{"formula": "triclinic C6H2Al2Cl2O4", "sg": "P-1", "xc": "BEEF-vdW", "average electron effective mass [m0]": 2.03}
{"formula": "CCl2F2", "sg": "Fdd2", "case": "at 1 GPa", "xc": "PBEsol+D3", "average electron effective mass [m0]": 3.07}
{"formula": "triclinic C6H8O4", "sg": "P1", "case": "+2.4% biaxial strain parallel to (010)", "xc": "r2SCAN+D3(BJ)", "remark": "doubtful", "average electron effective mass [m0]": 2.94}
{"formula": "monoclinic NbOBr2I", "sg": "C2", "xc": "LDA", "remark": "doubtful", "average electron effective mass [m0]": 3.41}
{"formula": "monoclinic ZrMnO4", "sg": "P21/c", "case": "at a pressure of 3 GPa", "xc": "r²SCAN", "average electron effective mass [m0]": 0.69}
{"formula": "triclinic C28H26Ge2", "sg": "P-1", "xc": "r2SCAN+D3(BJ)", "remark": "doubtful: two programs disagree under rVV10", "average electron effective mass [m0]": 2.45}
{"formula": "rhombohedral barium hexafluoronickelate(IV)", "sg": "R-3m", "case": "+1.5% biaxial strain parallel to (0001)", "xc": "HSE06", "remark": "doubtful", "average electron effective mass [m0]": 2.15}
{"formula": "orthorhombic Ag2SnSe2Te", "sg": "Cmc21", "xc": "r²SCAN", "remark": "doubtful: the gap is so narrow that the bands may be inverted", "average electron effective mass [m0]": 0.04}
{"formula": "monoclinic Bi3SbS3", "sg": "P21/m", "case": "(100)-plane biaxial strain: +2%, cell clamped out of plane", "xc": "r²SCAN", "average electron effective mass [m0]": 0.20}
{"formula": "monoclinic Pb5SnTe6", "sg": "C2/m", "xc": "TASK", "remark": "doubtful", "average electron effective mass [m0]": 0.17}
{"formula": "monoclinic lead tellurite", "sg": "P21/c", "xc": "r²SCAN", "average electron effective mass [m0]": 0.74}
{"formula": "LuHBrI", "sg": "P-3m1", "xc": "r2SCAN+D3(BJ)", "average electron effective mass [m0]": 0.74}
{"formula": "rhombohedral Zn3In2Se6", "sg": "R3", "case": "uniaxially strained by +2.25% along [11-20]", "xc": "r²SCAN", "average electron effective mass [m0]": 0.14}
{"formula": "paraelectric lithium tantalate", "xc": "PBEsol", "remark": "doubtful", "average electron effective mass [m0]": 0.62}
{"formula": "fcc argon", "sg": "Fm-3m", "xc": "rVV10", "average electron effective mass [m0]": 0.54, "measured": "electron mass 0.45 m_e (solid, from Wannier series of methyl iodide impurity, impurity absorption spectra)"}
{"formula": "orthorhombic Cs4Cu2PSb", "sg": "Amm2", "xc": "TASK", "average electron effective mass [m0]": 0.49}